DFT results

According to PBE0+D3(BJ), CaSrZr2O6 (Pmm2) has a calculated band gap of 5.68 eV.
At the PBEsol level, tetragonal Li$_4$N$_2$Sr (I4$_1$/amd, no. 141) (biaxially strained by -1% in the (001) plane) shows a calculated band gap of 1.00 eV.
At the PBE0@PBE level, monoclinic lithium niobate (LiNbO$_3$) (Cc, no. 9) (pressurized to 12 GPa) shows a calculated band gap of 6.28 eV. In experiments on LiNbO3 (phase not stated) at ambient pressure, the band gap is 4.19 eV (6 K, indirect, optical absorption).
At the LDA level, a sheet of MoTe2 (+0.75% uniaxial strain in its plane, at right angles to a shortest lattice vector) shows a calculated band gap of 0.00 eV.
At the PBEsol level, tetragonal As$_3$In$_2$NSc$_2$ (I4/mmm, no. 139) shows a calculated band gap of 0.00 eV.
According to GW (G₀W₀@PBE), B2AsSb (P3m1) has a calculated band gap of 1.14 eV.
At the HSE06 level, rhombohedral AlGaN$_2$ (R3m, no. 160) shows a calculated band gap of 3.82 eV.
At the r²SCAN level, CuAu-type silver indium sulfide shows a calculated band gap of 0.64 eV. When AgInS2 (phase not stated) is measured, the band gap is 1.9 eV (300 K, thermal gap).
According to RPBE+D3+SOC, a 2D sheet of gallium telluride (GaTe) has a calculated band gap of 1.45 eV.
At the PBE level, Ga2Al2GeO8 (Cm) (+1.6% biaxial strain in the (001) plane) shows a calculated band gap of 2.54 eV.
At the PBE+D3(BJ) level, tetragonal germanium disulfide (GeS$_2$) (I$\bar{4}$2d, no. 122) (lattice fixed to that of SiS$_2$) shows a calculated band gap of 1.99 eV. Experiment gives unstrained GeS2 (phase not stated) a band gap of 3.4 eV.
At the rev-vdW-DF2 level, trigonal MoSe$_3$TeV (P3m1, no. 156) shows a calculated band gap of 0.00 eV.
At the PBEsol level, γ-indium(III) selenide (P6$_1$, no. 169) shows a calculated band gap of 0.99 eV. Experiment gives it a band gap of 1.81 eV (γ).
According to MS2, monoclinic Ga$_4$InSb$_5$ (Cm, no. 8) (remark: doubtful: the gap is so narrow that the bands may be crossed or inverted) has a calculated band gap of 0.10 eV.
According to GLLB-SC, colquiriite LiCAF has a calculated band gap of 13.54 eV. In the lab, it shows a band gap of 12.65 eV (Li2ZrF6 type).
At the PBEsol level, a 2D sheet of GaSbSe$_3$ shows a calculated band gap of 0.41 eV.